First-principles data

At the HSE06 level, LaPtSbO6 in P-31c shows an energy relative to the ordered P312 structure of -0.161 meV atom⁻¹.

According to r²SCAN, KMoOsO6 in P-31m (remark: doubtful) has an energy relative to the ordered P312 structure of 13.96 meV atom⁻¹.

According to PET-MAD-S 1.6+D3(BJ) (machine-learned potential), Na2TeF6 in P-31m (P-31m order with 67% unlike pairs) has an energy relative to the ordered P312 structure of -26.88 meV atom⁻¹.

According to HSE06, SrRuFeO6 in P-31m (remark: not the ground state; doubtful: it includes the strain energy of another functional's geometry) has an energy relative to the ordered P312 structure of 107.0 meV atom⁻¹.

According to MS-B86bl, CrCdO6I in P-31m (remark: doubtful: it includes the strain energy of another functional's geometry) has an energy relative to the ordered P312 structure of 260.2 meV atom⁻¹.

According to LDA, BaIrRhO6 in P-31m (remark: doubtful: it includes the strain energy of another functional's geometry) has an energy relative to the ordered P312 structure of 19.91 meV atom⁻¹.

At the AM05 level, BaRhBiO6 in P-31m (remark: doubtful: it includes the strain energy of another functional's geometry) shows an energy relative to the ordered P312 structure of -2.050 meV atom⁻¹.

According to N12-SX, KNiRhCl6 in P-31c (remark: doubtful: it includes the strain energy of another functional's geometry) has an energy relative to the ordered P312 structure of -0.158 meV atom⁻¹.